[HSE06@PBE] AgBrClLi [P3m1]: calculated bandgap = 3.37 eV
[SevenNet-0 (machine-learned potential)] rock-salt CNb [Fm-3m], under biaxial strain of +1.6% in the (001) plane: energy relative to the unstrained structure = 11.15 meV/atom, mean in-plane stress (negative in compression) = 9.545 GPa